Simulation summary

Task: estimate the optB88-vdW result for NaNCO (R3m) (-1% biaxial strain in the (0001) plane).
Answer: m_h* (harmonic average over directions) 2.344 m_0

Q: What does PBEsol give for NbCoCuAl (P4mm)?
A: The density of states N(E) averaged over approximately E_F ± 0.2 eV is 0.618 states/eV per atom, the Fermi-surface average of v_F is 3.634 10⁵ m/s, the Hill shear modulus is 86.00 GPa, the Young's modulus E in the Hill approximation is 222.7 GPa, the stiffness matrix element C11 is 262.4 GPa and the stiffness matrix element C12 is 144.1 GPa.